Computed values

MnPS3 (manganese phosphorus trisulfide) (space group R-3); r2SCAN+rVV10; exfoliation energy normalised by in-plane area: 16.4 meV Å⁻²; E_exfoliation: 52 meV/atom; single-layer ionisation potential: 6.20 eV; electron affinity (EA) of a single layer: 4.13 eV; monolayer thickness between outermost atomic centers: 3.24 Å
Y3Ni13B2 (space group P6/mmm), neutral Ni vacancy, site 4h at 1/3 2/3 0.32, Ni-rich; r²SCAN; E_f: 1.13 eV